H-transfer step from adsorbed CHNH to the Mo(321) surface, CHNH* → CNH* + H* by harmonic transition-state theory on rev-vdW-DF2 (remark: this method missed its lab check on barriers) => log10 of the forward rate constant in s⁻¹ at 200 °C 9.0, log10 of the forward rate constant in s⁻¹ at 300 °C 9.8, log10 of the forward rate constant in s⁻¹ at 400 °C 10.3, log10 of the reverse rate coefficient in s⁻¹ per surface site at 300 °C, for unit coverages of the reacting species 5.0